Simulation summary

When Mo_Se^{×} (next to 3 Mo) in WMoS2Se2 (P3m1, no. 156) (biaxially strained by -1.5% in the (0001) plane, cell of 24 atoms) is calculated with rVV10, the mean outward relaxation of the nearest neighbours around the defect is -0.020 angstrom and the max. displacement of host atoms is 0.045 angstrom.
When P_As^{×} (site 1 of 3) in ordered GaAs0.5P0.5 (P3m1, no. 156) (36 atoms per supercell) is calculated with PBEsol, the mean outward relaxation of the nearest neighbours around the defect is -0.066 angstrom and the max. displacement of host atoms is 0.067 angstrom.
We ran PBEsol on V_Sc^{×} in ScInO3 (R32, no. 155) (40 atoms per supercell) and found that its mean outward relaxation of the nearest neighbours around the defect is 0.204 angstrom and its max. displacement of host atoms is 0.275 angstrom.
We ran LDA on a neutral As-on-Al antisite in wurtzite AlAs (P63mc) (36-atom cell) and found that its mean outward relaxation of the nearest neighbours around the defect is 0.126 angstrom and its max. displacement of host atoms is 0.126 angstrom.
We ran r²SCAN on V_Ga^{×} in Mg3GaAlO6 (R3m, no. 160) (44 atoms per supercell) and found that its mean outward relaxation of the nearest neighbours around the defect is 0.109 angstrom and its max. displacement of host atoms is 0.365 angstrom.
We ran r²SCAN on As_Co^{×} in LiCoAs (P4/nmm, no. 129) (24 atoms per supercell) and found that its mean outward relaxation of the nearest neighbours around the defect is 0.077 angstrom and its max. displacement of host atoms is 0.345 angstrom.
We ran r²SCAN on V_N^{×} (next to 6 Hf) in Hf3ZrC2N2 (Pmm2, no. 25) (32 atoms per supercell) and found that its mean outward relaxation of the nearest neighbours around the defect is 0.068 angstrom and its max. displacement of host atoms is 0.092 angstrom.
We ran PBEsol on V_Si^{×} (site 3 of 4) in ordered Sn0.2Si0.8C (Cm, no. 8) (30 atoms per supercell) and found that its mean outward relaxation of the nearest neighbours around the defect is 0.223 angstrom and its max. displacement of host atoms is 0.248 angstrom.